With HSE06, we obtain for CdO (F-43m) a calculated electronic band gap of 0.98 eV. Measurements on CdO (Fm-3m) find an optical gap of 2.3 eV (undoped).
With GW (G₀W₀@PBE), we obtain for orthorhombic ordered Hf<sub>0.5</sub>Ti<sub>0.5</sub>O<sub>2</sub> (Cmmm, no. 65) a calculated smallest direct gap of 3.741 eV.
With PBE+U, we obtain for trigonal Li<sub>3</sub>AgCr<sub>2</sub>F<sub>12</sub> (P-3, no. 147) a formation enthalpy of -2.74 eV atom⁻¹.
With PBE0, we obtain for rock-salt potassium fluoride ((111) plane strained biaxially by +3.6%) a calculated electronic band gap of 8.49 eV. Measurements on unstrained KF (rocksalt, Fm-3m) find a band gap of 10.7 eV.
With GLLB-SC, we obtain for In2AlP3 (P3m1) (+1.6% uniaxial strain along [0001], other dimensions held) a directional harmonic mean hole mass ⟨1/m<sub>h</sub>*⟩⁻¹ of 0.247 m₀.
With PBE, we obtain for hexagonal GaSc<sub>5</sub>N<sub>6</sub> (P-6m2, no. 187) a directional harmonic mean hole mass ⟨1/m<sub>h</sub>*⟩⁻¹ of 0.319 m₀.
With PBE, we obtain for Ga2AlP3 (Cmc21) (Cmc21 order with 56% unlike pairs) a cell volume per atom of 21.2 Å³/atom.
Calculations on a free-standing 2D crystal of BiSbS<sub>3</sub> (biaxial strain ε<sub>∥</sub> = +1.6%) with PET-OMat-S (machine-learned potential) yield a softest optical mode frequency at q = 0 (negative if unstable) of 38.95 cm^-1.